1. ordered Hf0.5Zr0.5O2 (space group No. 7), complex formed by a missing O atom and La substituting for Zr, polar orthorhombic phase, Hf and Zr in alternate (001) planes, charge 0, spin 1/2, on the O site with 1 Hf and 2 Zr at a mean 2.11 Å, about C1 symmetry: PBEsol on HSE06 geometries net spin on all the Hf atoms 0.28 electrons, net spin on all the La atoms 0.19 electrons, net spin on all the O atoms 0.33 electrons, net spin on all the Zr atoms 0.21 electrons
2. vacant O site near the interface of the Hf0.5Zr0.5O2/SiO2 stack on the (001) face of Si, 0.1 Å into the amorphous Hf0.5Zr0.5O2 from interface 2, the first interface of SiO2 with Hf0.5Zr0.5O2, at a site bonded to 1 Si + 2 Zr: HSE06 hybrid DFT (remark: one site in one model; the defect moves or rebonds away from this site) net spin moment (charge state +2) 0.00 μB, shortest distance across the vacancy, Si-Zr (charge state +2) 3.35 Å
3. monoclinic HfO2 (space group P21/c), Nb on Hf's site next to Sc on Hf's site, charge +1, spin 1/2, about C1 symmetry, nucleus: Sc with 7 O at 2.12 to 2.28 Å, part of the defect, 2.19 Å from the atom with the most spin: HSE06 hybrid DFT (remark: transition-metal guests' couplings missed their lab check) isotropic ⁴⁵Sc hyperfine coupling a -12.1 MHz, axial ⁴⁵Sc hyperfine coupling b (A∥ = a + 2b) 0.47 MHz
4. bare Al(111), ordered monolayer of the carboxylic acid C13H26O2 (R-COOH → RCOO* + ½ H2, R = dodecyl), 4.15 molecules per nm², 2 per cell: rev-vdW-DF2 number of gauche bonds in the tails 0 per cell, mean number of bonds to the surface 2 per molecule, mean bond length from the molecule's O to the surface's Al 1.93 Å
5. CoSi (space group No. 198), I_i diffusion, at rest I takes a site of Si and pushes that atom out, under 1 bar each of HI and H2, as if the solution stayed dilute and no compound formed: r2SCAN+rVV10 + harmonic transition-state theory on rescaled r2SCAN geometries and vibrations (remark: not checked against measurements; the small cell strains the interstitial, raising its energy; the small cell strains the saddle, raising its energy; one saddle of the network is mostly a move of host atoms, with an assumed prefactor) log10 of the permeability in atoms/(m s) (100 °C) -186.7, log10 of the permeability in atoms/(m s) (400 °C) -96.5, log10 of the permeability in atoms/(m s) (800 °C) -54.7
6. first transition state in the aqueous cleavage of the In-O bond of In(OH)2(H2O)-OIn(OH)2(H2O) (a cluster model of In2O3) by two HF, 3 further explicit waters, etchant at 1 mol/L, its parts already together, a path on which the metal first binds the new group; at this point: In-F forms: B3LYP-D4/C-PCM In-O distance (bond to the leaving group) 2.154 Å, magnitude of the imaginary frequency 95 cm-1, In-F distance (forming bond) 2.797 Å, angle between the forming bond and the bond to the leaving group 95 degrees
7. RuO2 (space group No. 136), S at a vacancy trap on the Ru sublattice, S next to 3 O, including the vacancy's formation, S taken from S2 gas, removed Ru referred to the pure element: RPBE on rescaled r2SCAN geometries (remark: not checked against measurements; run without spin, though r2SCAN would give the crystal moments) solution energy (without zero-point energy) 1.87 eV, solution energy (with zero-point energy from r2SCAN) 1.94 eV
8. β-Si3N4(0001) with 6.0 NH2/nm² and 6.0 NH/nm², band of the rock of NH2 bonded to Hf (one mode per cell) at the reacting site before the step N-H* + N-Hf(NH2)3* → (N)2Hf(NH2)2* + NH3 (earlier: HfCl4 binds at N-H and loses Cl as HCl, then NH3 replaces the grafted group's Cl with NH2, releasing HCl (three times)), 1.5 nm² cell: GGA-PBEsol (remark: such values missed their lab check in r2SCAN+rVV10; less sure, as it couples to atoms that were held) harmonic wavenumber 615 cm-1